Calculated properties

MnCaF4 (space group I4/mcm), biaxially strained by +1.2% in the (001) plane by SevenNet-l3i5 (machine-learned potential) -> mean atomic volume 13.6 Å3/atom
La4SbP3 (space group Pm-3m) by PET-MAD-S 1.6 (machine-learned potential) -> lowest optical phonon frequency at Γ (imaginary shown as negative) 67.48 cm⁻¹
In5Sb2As3 (space group C2) by PET-OMat-S+D3(BJ) (machine-learned potential) -> θD from elastic constants 211.0 K
CdSnO2 (space group Cm) by mBJ -> theoretical energy gap 1.03 eV
GeSi2O6 (space group C222), biaxially strained by +1% in the (100) plane by HSE06@PBE -> theoretical smallest direct gap 6.292 eV
ZrTi3O8 (space group Pm) by GLLB-SC -> theoretical energy gap 5.23 eV
AlGa2SbAs2 (space group P3m1) by DFT (r2SCAN) (remark: doubtful: the gap is so narrow that the bands may be crossed or inverted) -> theoretical smallest direct gap 0.084 eV
Ca2Mg4SbBi3 (space group P3m1) by DFT (PBEsol) -> harmonic average of the effective mass of holes over crystal directions 0.136 m0